Calculated properties

r²SCAN+rVV10 with HSE06 band edges run on Au(100) [Fm-3m]/CsHgF3(100) [Pm-3m] interface (remark: this method failed a lab check: a barrier's change between two metals on one substrate) finished: Schottky barrier to the conduction band = 1.11 eV, Schottky barrier to the valence band = 1.22 eV
r²SCAN+rVV10 with HSE06 band edges run on Cu6Sn5(100) [C2/c]/CdS(110) [F-43m] interface (remark: this method failed a lab check: a barrier's change between two metals on one substrate) finished: Schottky barrier to the conduction band = 0.131 eV, Schottky barrier to the valence band = 1.98 eV
r²SCAN+rVV10 with HSE06 band edges run on Pt(001) in contact with brookite-structured TiO2(110) finished: Schottky barrier to the conduction band = 0.889 eV [experimental value: Pt on TiO2: Schottky barrier for electrons = 0.7 eV (film, nanostructure, Pt/TiO2 nanodiode in reaction gas, current-voltage)]
r²SCAN+rVV10 with HSE06 band edges run on Ag(111) on WO3(001) (monoclinic tungsten trioxide structure) finished: Schottky barrier to the conduction band = 0.335 eV
r²SCAN with HSE06 band edges run on Pd2Si on a ZnS(001) substrate (remark: this method failed a lab check: a barrier's change between two contacts on one III–V crystal; this method failed a lab check: a barrier's change between two nitrides or other such compounds on Si or Ge) finished: Schottky barrier to the conduction band = 1.83 eV, Schottky barrier to the valence band = 1.53 eV
r²SCAN+rVV10 with HSE06 band edges run on CoSi(100) [P2_13]/BaCl2(100) [Pnma] interface (remark: this method failed a lab check: a barrier's change between two metals on one substrate) finished: Schottky barrier to the conduction band = 2.33 eV, Schottky barrier to the valence band = 3.92 eV
r²SCAN+rVV10 with HSE06 band edges run on P6/mmm TaB2(10-12) on P-3m1 SrMg2N2(10-11), fit 3 (remark: this method failed a lab check: a barrier's change between two metals on one substrate) finished: Schottky barrier to the conduction band = 0.738 eV, Schottky barrier to the valence band = 2.21 eV
r²SCAN+rVV10 with HSE06 band edges run on Rh(111) in contact with ZnTiO3(0001) finished: Schottky barrier to the conduction band = 2.16 eV